Computed values

Task: estimate the BEEF-vdW result for a (110)-oriented film of NiRh2Cs2S4 (≈8-Å-thick layer with the outermost S substituted by Se, indices in the ordered crystal's lattice basis).
Answer: density of states within about 0.2 eV of the Fermi energy 0.890 states/eV per atom, spin polarization ratio near the Fermi energy 2.18 % and maximum spin magnetic moment on a single atom 0.499 μB

Task: estimate the r2SCAN+SOC result for a rhombohedral Sn2Pd4ScMg(11-20) slab (space group R-3m, #166) (d_slab = 11.4 Å).
Answer: density of states within about 0.2 eV of the Fermi energy 0.446 states/eV per atom

Q: What does r2SCAN give for the (110) surface of Ti3Al7 (space group C2/m) (15.0 Å film)?
A: The density of states within about 0.2 eV of the Fermi energy is 0.461 states/eV per atom.

Q: What does r2SCAN give for a monoclinic Pt2BaAsSb(010) slab (space group P2_1/m, #11) (d_slab = 4.6 Å) (remark: doubtful)?
A: The density of states within about 0.2 eV of the Fermi energy is 0.471 states/eV per atom.

Task: estimate the HSE06 result for a (10-11)-oriented film of Ga3Ag3Mg (≈13-Å-thick layer with the outermost Ag substituted by Li, indices in the ordered crystal's lattice basis).
Answer: density of states within about 0.2 eV of the Fermi energy 0.242 states/eV per atom

Q: What does r2SCAN+D3(BJ) give for a freestanding sheet of monoclinic ReTa2S5Se (space group Cm, #8) (1L nanosheet)?
A: The density of states within about 0.2 eV of the Fermi energy is 0.402 states/eV per atom.

Task: estimate the LDA result for a tetragonal Ir4Sc5Mg(101) slab (space group P4/mmm, #123) (d_slab = 12.3 Å).
Answer: density of states within about 0.2 eV of the Fermi energy 0.603 states/eV per atom

Q: What does r2SCAN+SOC give for a tetragonal SnLaMg(001) slab (space group I4/mmm, #139) (d_slab = 8.2 Å)?
A: The density of states within about 0.2 eV of the Fermi energy is 0.186 states/eV per atom.

Q: What does r2SCAN give for a cubic SnIn3(111) slab (space group Pm-3m, #221) (d_slab = 8.1 Å) (remark: doubtful)?
A: The density of states within about 0.2 eV of the Fermi energy is 0.371 states/eV per atom.

Q: What does HISS give for a (101) film of PdAuAl4 (about 14 Å thick ({111} on the underlying cubic axes)) (remark: doubtful)?
A: The density of states within about 0.2 eV of the Fermi energy is 0.371 states/eV per atom.

Q: What does LDA give for a monoclinic InAu4Pd(100) slab (space group C2/m, #12) (d_slab = 8.7 Å) (remark: doubtful)?
A: The density of states within about 0.2 eV of the Fermi energy is 0.535 states/eV per atom.

Q: What does PBEsol give for a (111) film of NbW (about 7 Å thick, with Mo for the outermost Nb)?
A: The density of states within about 0.2 eV of the Fermi energy is 0.949 states/eV per atom.

Task: estimate the HSE12s result for Mg3TaPd4 (space group P4/mmm).
Answer: density of states within about 0.2 eV of the Fermi energy 0.387 states/eV per atom

Task: estimate the r2SCAN result for a (100) film of ZrCoPt2 (about 8 Å thick ({110} on the underlying tetragonal axes), with Ir for the outermost Co).
Answer: density of states within about 0.2 eV of the Fermi energy 0.727 states/eV per atom, spin polarization ratio near the Fermi energy -20.16 % and maximum spin magnetic moment on a single atom 2.041 μB

Task: estimate the r2SCAN+SOC result for trigonal MoW2Ta3 (space group P3m1, #156).
Answer: density of states within about 0.2 eV of the Fermi energy 0.844 states/eV per atom

Task: estimate the PBEsol result for the (10-11) surface of AlB2-type ZrB2 (space group P6/mmm) (8.6 Å film).
Answer: density of states within about 0.2 eV of the Fermi energy 0.254 states/eV per atom